Calculated properties

Q: What does r2SCAN+rVV10 give for Ti(OMe)4 adsorbed on Ir(111), with a quarter layer of O in fcc hollows (2×2) (not dissociated, surface concentration 0.98E14 cm-2) (remark: a bond of the surface opens)?
A: The shortest adsorbate–surface O–Ir distance is 2.10 Å, the shortest adsorbate–surface Ti–O distance is 1.76 Å, the largest Ti-O bond length change upon adsorption is 0.275 Å, the largest C-O bond length change upon adsorption is 0.023 Å and the largest C-H bond length change upon adsorption is 0.010 Å.